Calculated properties

At the GGA-PBE level, CoPdF4 (Cmmm) (+1.5% biaxial strain in the (001) plane) (remark: doubtful) shows a lattice constant c of 3.168 Å and a shortest distance from F to its first shell of neighbours of 1.978 Å.